First-principles data

r2SCAN+rVV10 run on a free-standing (110) film of 8 cation layers cut from monoclinic (P21/c) ZrO2, with 1 × (O added as a peroxide) on each face per 39 Å² cell (remark: not checked against measurements) finished: in-plane surface stress τ in the direction of the 5.29 Å cell vector (positive in tension) = -1.48 N/m, in-plane surface stress normal to the 5.29 Å lattice vector (positive = tensile) = 2.72 N/m, absolute off-diagonal component of the surface stress tensor, with one axis along the 5.29 Å cell edge = 1.76 N/m